With transition-state theory on optB88-vdW//r²SCAN+rVV10, we obtain for the reaction C4H4N* + H* → pyrrole at a full inhibitor layer of pyrrole (bound by pyrrole + OH* → C4H4N* + H2O; 2.7 per nm²) on amorphous Al2O3 with 7.2 OH per nm² (1.11 nm² cell) (remark: r2SCAN+rVV10 missed its lab check on layers' densities and losses; one patch of a glass that a learned potential made; the slab has a lower form) a forward activation energy from the Arrhenius equation at 250 °C of 0.47 eV, a lg(k_forward/s⁻¹) at 250 °C of 8.6, a log k_b (base 10, backward reaction, s⁻¹) at 250 °C of 5.4, an E_A (Arrhenius) for volatile product desorption at 250 °C of 0.60 eV and a log10 of the first-order rate constant for desorption of the gaseous product in s⁻¹ at 250 °C of 10.1.
Calculations on the reaction C5H13O3Si* + H* → C5H14O3Si at a full inhibitor layer of trimethoxy(propyl)silane (bound by Si(nPr)(OMe)3 + H* → SiC5H13O2* + CH4O; 2.5 per nm²) on amorphous HfO2 surface with an OH density of 6.7 nm⁻² (1.19 nm² supercell) with transition-state theory on ωB97M-V//r²SCAN+rVV10 (remark: r2SCAN+rVV10 missed its lab check on layers' densities and losses; a higher saddle may lie on the way; one patch of a glass that a learned potential made) yield a forward activation energy from the Arrhenius equation at 250 °C of 1.22 eV, a lg(k_forward/s⁻¹) at 250 °C of 2.5 and a log k_b (base 10, backward reaction, s⁻¹) at 250 °C of 12.3.
With transition-state theory on r²SCAN+rVV10, we obtain for the reaction C5H7O2* + H* → Hacac at a full inhibitor layer of acetylacetone (enol) (bound by Hacac + NH2* → C5H7O2* + NH3; 3.4 per nm²) on a-Si3N4 with 4.3 NH2/nm² and 4.3 NH/nm² (1.16 nm² supercell) (remark: this method missed its lab check on layers' densities and losses; a higher saddle may lie on the way; from a constrained structure, not a true saddle; its edge-sharing tetrahedra may be unusually reactive; one patch of a glass that a learned potential made; the slab has a lower form; with estimated vibrations) a forward activation energy from the Arrhenius equation at 250 °C of 4.27 eV, a common logarithm of the preexponential factor (in s⁻¹) of the forward rate constant at 250 °C of 13.5 and a lg(k_forward/s⁻¹) at 250 °C of -27.7.
With transition-state theory on optB88-vdW//r²SCAN+rVV10, we obtain for the reaction C3H7Cl2Si* → C3H7* + Cl2Si* at a full inhibitor layer of trichloro(propyl)silane (bound by Si(nPr)Cl3 → SiC3H7Cl2* + Cl*; 2.0 per nm²) on bare (111) face of copper (1.48 nm² supercell) (remark: r2SCAN+rVV10 missed its lab check on layers' densities and losses; an unconfirmed saddle; with estimated vibrations) a forward activation energy from the Arrhenius equation at 250 °C of 1.58 eV, a lg(k_forward/s⁻¹) at 250 °C of -1.7 and a log10 of the forward rate per site in s⁻¹ at 250 °C, ignoring the reverse reaction of -1.7.
With transition-state theory on rev-vdW-DF2//r²SCAN+rVV10, we obtain for the reaction C6H13* → C6H12 + H* at a full inhibitor layer of hexanethiol (bound by HexSH → C6H13* + S* + ½ H2; 2.6 per nm²) on bare (110) face of molybdenum (1.54 nm² supercell) (remark: r2SCAN+rVV10 missed its lab check on layers' densities and losses) a forward activation energy from the Arrhenius equation at 250 °C of 0.19 eV, a lg(k_forward/s⁻¹) at 250 °C of 11.6, a log k_b (base 10, backward reaction, s⁻¹) at 250 °C of 10.8, an E_A (Arrhenius) for volatile product desorption at 250 °C of 1.14 eV and a log10 of the first-order rate constant for desorption of the gaseous product in s⁻¹ at 250 °C of 7.8.